GaAl2Fe3 (P-3m1, #164) by DFT-LDA => orbital part of the moment on the most strongly magnetic element 0.038 μ_B, VRH Poisson's ratio 0.271, polycrystalline longitudinal sound velocity 7.050 km s⁻¹, speed of sound (shear waves, polycrystal) 3.954 km s⁻¹, elastic Debye temperature θD 586.0 K
Sn4AuPt3Ba2 (P-4m2, #115) by HSE06 hybrid DFT => formation enthalpy -0.83 eV atom⁻¹